First-principles data

Calculations on Hf2N2S (P63/mmc) with DFT-r2SCAN yield an energy above hull (E_hull) of 0.0 meV/atom, a cohesive energy of the solid of 7.05 eV atom⁻¹, a ρ_calc of 9.75 g/cm³ and an energy of formation including the spin-orbit interaction of -1.991 eV atom⁻¹.

Calculations on Ag4Sn3Te8 (R-3m, No. 166) with r²SCAN+rVV10 yield an average imaginary part of the interband relative permittivity (800–2500 nm) of 12.

Calculations on AgZn2 (C2/m, No. 12) with DFT-r2SCAN yield a heat of formation of -0.03 eV atom⁻¹.

With DFT-r2SCAN, we obtain for Ba9Nb10O30 (P-1, No. 2) a heat of formation of -3.12 eV atom⁻¹.